rhombohedral caesium germanium bromide (R3m) by PBEsol (remark: doubtful) → mean distance from the Br site to its first shell of neighbours 2.616 Å
InVP2Br2 (Pm) by PBE+D3(BJ) → mean distance from the Br site to its first shell of neighbours 2.722 Å